Simulation summary

According to ωB97M-V/SMD//B3LYP-D4 with no outer waters, aqueous [GaF2(OH)(H2O)3] (octahedral, singlet) has a smallest Wiberg bond order among the Ga–F bonds of 0.50, a largest Ga–F Wiberg bond order of 0.51, a Wiberg index W_Ga–OH of 0.63, a lowest Ga–H2O bond order (Wiberg) of 0.27 and a WBI_max(Ga–OH₂) of 0.31.